DFT results

alpha-gallium oxide was studied in HSE06, where its calculated smallest direct gap equals 4.313 eV. Measurements on it find a smallest direct gap of 5.3 eV (α (corundum)).

Sc2BiAlO6 (P-6m2) was studied in SevenNet-l3i5+D3(BJ) (machine-learned potential), where its energy of formation equals -2.6 eV/atom.

Within HSE03, Sr3Mn2O8 (R-3m) is found to have a calculated band gap of 2.9 eV.

Ga2AlSb3 (I-4m2) was studied in PBE (remark: without LO-TO splitting), where its top optical phonon equals 317 cm-1.

ordered Al0.5In1.5O3 (R3) (-3% biaxial strain in the (10-10) plane) was studied in LDA, where its calculated smallest direct gap equals 1.641 eV.

Within PBEsol, Cs2ZrBr3I3 (R3m) (+2% biaxial strain in the (0001) plane) is found to have a calculated smallest direct gap of 2.000 eV.

Within LDA, ordered Hg0.5Zn0.5S (P3m1) is found to have an energy of formation of -0.6 eV/atom.

Within PBEsol, Zr5Al2C3 (R-3m) (on the lattice of Ti5Al2C3) (remark: doubtful) is found to have a density of states within about 0.2 eV of the Fermi level of 0.576 states/eV per atom.

Within LDA, Ni2CuSn (F-43m) (at 4 GPa) is found to have a density of states within about 0.2 eV of the Fermi level of 0.555 states/eV per atom and a mean Fermi velocity of 6.177 10⁵ m/s.

Fe2Co2PtNi (Amm2) was studied in MACE-MPA-0 (machine-learned potential), where its energy of formation equals 0.0 eV/atom.

Within r2SCAN, NbMoO4 (C2/m) (+2.4% biaxial strain in the (010) plane) is found to have a lattice constant a of 9.544 Å, a lattice constant b of 3.984 Å, a lattice constant c of 8.202 Å, a density of 5.870 g/cm³, a mean distance to the nearest neighbour of 1.987 Å and a shortest distance from Nb to its first shell of neighbours of 1.985 Å.

Within r2SCAN, LaAuIn (P-62m) is found to have an energy of formation of -0.9 eV/atom.

PbGeO2 (P4/nmm) was studied in rVV10 (remark: doubtful), where its hole mass (harmonic mean over directions) equals 1.909 m_e.

Within WC, ordered GaP0.875Sb0.125 (Cm) is found to have a mean electron mass of 0.08 m_e.

SiGe (Imm2) was studied in r2SCAN, where its volume equals 21 Å³/atom.

CrGeTe2 (Pnnm) (+1.6% biaxial strain in the (001) plane) was studied in PET-OMat-S (machine-learned potential), where its energy relative to the unstrained cell equals 2.796 meV/atom and its mean in-plane stress, positive in tension equals 1.093 GPa.

FeCo3PtNi3 (P4mm) was studied in PBE, where its energy of formation equals 0.0 eV/atom.

Within rev-vdW-DF2, a 2D sheet of ordered Hf0.75Ti0.25Se2 (+1% uniaxial strain in its plane, at right angles to a shortest lattice vector, other dimensions held) is found to have an energy relative to the unstrained cell of 0.855 meV/atom and a uniaxial stress, positive in tension of 0.721 N/m.

ordered Hf0.5Zr0.5O2 (Cm) was studied in PBEsol, where its calculated smallest direct gap equals 4.733 eV.

A 2D sheet of ordered W0.5Mo0.5Se0.75S0.25Te (+1.5% biaxial strain in its plane) was studied in PET-OMat-S (machine-learned potential), where its energy relative to the unstrained cell equals 5.741 meV/atom and its mean in-plane stress, positive in tension equals 1.755 N/m.

AuAlO2 (P4/mmm) was studied in LDA (remark: doubtful: the average over energy may be far from the value at the Fermi level itself, and can even change the other way), where its density of states within about 0.2 eV of the Fermi level equals 0.511 states/eV per atom.

Within PBE, VCoB2 (I-4m2) (on the lattice of MnCoB2) is found to have a density of states within about 0.2 eV of the Fermi level of 0.456 states/eV per atom.

Within PET-MAD-S 1.6 (machine-learned potential), In2Al3BN6 (Cm) is found to have a volume of 11 Å³/atom.

Ta2RuNiSi2 (R-3m) was studied in PBEsol (remark: doubtful), where its density of states within about 0.2 eV of the Fermi level equals 0.226 states/eV per atom.